DFT results

r²SCAN+rVV10 run on Tl3BSeS2 [P21/m] finished: B–S nearest-neighbor distance = 1.81 Å, B–Se nearest-neighbor distance = 1.99 Å, Tl–S nearest-neighbor distance = 2.98 Å